DFT-PBEsol gives Ru2NbAl (Fm-3m) an isochoric thermal pressure coefficient γ_V at 300 K calculated with PBEsol of 4.57 MPa/K. DFT-PBEsol gives Heusler AlAu2Sc an isochoric thermal pressure coefficient γ_V at 300 K calculated with PBEsol of 6.28 MPa/K.